[HSE06+D3(BJ)//r2SCAN+rVV10] adsorbed Co monomer on fully H-capped Si(111) (one H per topmost Si), surface reactions not excluded (remark: the same calculation in r2SCAN+rVV10 missed its lab check; an atom lies within the surface; it reacts with the surface, and a lower structure may well be missing): adatom binding energy E_b, free-atom reference (positive = bound) = 2.20 eV
[transition-state theory on ωB97M-V//r2SCAN+rVV10] amorphous SiO2 with 4.1 OH per nm², reaction Ru(tmm)(CO)3 → Ru(tmm)(CO)2* + CO (Ru(tmm)(CO)3 = tricarbonyl(trimethylenemethane)ruthenium) at a full inhibitor layer of methanesulfonic acid (bound by MeSO3H + OH* → CH3SO3* + H2O; 3.4 per nm²), less one molecule per cell,, 1.45 nm² cell, gas at 10 Pa (remark: not checked against measurements; a product has no bond to the surface, and might desorb; one patch of a glass that a learned potential made; the slab has a lower form; with estimated vibrations): log10 of the backward rate constant (s⁻¹) at 250 °C = 10.8, E_a for desorption of the gaseous product (Arrhenius, 250 °C) = 0.29 eV, log10[k_des(product) (s⁻¹)] at 250 °C = 12.4
[rev-vdW-DF2] NH3 on Cp-precovered Ru(0001) (1.9 Cp/nm²), in-plane cell area 1.59 nm²: shortest adsorbate-to-substrate N–Ru bond distance = 2.21 Å, longest intra-adsorbate N-H bond length = 1.03 Å
[PBEsol ΔSCF on r2SCAN+rVV10 geometries] amorphous Al2O3 with 7.2 F per nm², surface Al atom (bonded to F and 2 O, and to F of the adsorbate; 1.0 Å below the adsorbate-free surface's top heavy atom) beside intact adsorbed SiF4, coverage 0.90 per nm² (remark: its lab check passed, but had no case like this; one small patch, and a learned potential made the glass; the surface is metastable, as it has a lower form; its calibration, in a metal, may not carry over; at best metastable, as a reacted form is lower; a bond of the surface opens): Al 2p3/2 BE (vs. E_vac of the adsorbate-free surface, one-point calibration to experiment) = 81.23 eV
[hybrid DFT (HSE06)] IGZO in P2/m, antisite Zn on the In sublattice, Ga and Zn ordered in rows, charge 0, spin 1/2, on the In site with 6 O at a mean 2.19 Å, about C2h symmetry, nucleus: O with 1 Ga at 1.90 Å and 2 In at 2.16 Å, 2.82 Å from the atom with the most spin, mean of 2 alike: isotropic ¹⁷O hyperfine constant A_iso = 5.76 MHz, ¹⁷O anisotropic HFCC A_aniso (A∥ = A_iso + 2A_aniso) = 0.23 MHz, nuclear quadrupole coupling constant of ¹⁷O = -2.42 MHz, asymmetry parameter η = 0.80, Voronoi spin population of the atom = -0.005 electrons, s-orbital spin population in the atom's PAW sphere = -0.001 electrons
[r2SCAN on HSE06 geometries] zinc-blende Si0.5Ge0.5, defect pair of B at the Si position and a Si-site vacancy, an ordered alloy, charge -1, spin 1, about Cs symmetry, nucleus: Ge with 3 Si at 2.42 to 2.43 Å, 3.54 Å from the atom with the most spin, mean of 2 alike (remark: the isotropic part lacks core polarization): isotropic component of the germanium-73 hyperfine tensor = -95.0 MHz, b(⁷³Ge) (hyperfine tensor with A∥ = a + 2b) = -6.87 MHz
[r2SCAN+rVV10] non-crystalline HfO2 with 6.7 surface OH groups per square nanometer, reaction TiCl4 → TiCl3* + Cl*, A = 1.19 nm² per cell (remark: one patch of a glass that a learned potential made; other bonds change too): q_Bader of the reacting Hf atom at the transition state = 2.73 e, q_Bader of the reacting O atom at the transition state = -1.04 e, q_Bader of the reacting Ti atom at the transition state = 2.16 e, q_Bader of the reacting Cl atom at the transition state = -0.72 e
[ωB97M-V//ωB97X-D3(BJ)] gaseous ZnCl(dmp), name: chloro(3-dimethylaminopropyl)zinc (remark: the ion is at best metastable): Zn 4s character of the added electron's orbital in the geometry-optimised anion = 44 %, C 2p character of the added electron's orbital in the geometry-optimised anion = 11 %, Cl 3p character of the added electron's orbital in the geometry-optimised anion = 5 %, C 2s character of the added electron's orbital in the geometry-optimised anion = 5 %, excess-electron orbital weight outside the occupied free-atom shells (relaxed anion) = 31 %, root-mean-square radius of the excess electron's orbital at the optimized anion geometry = 2.4 Å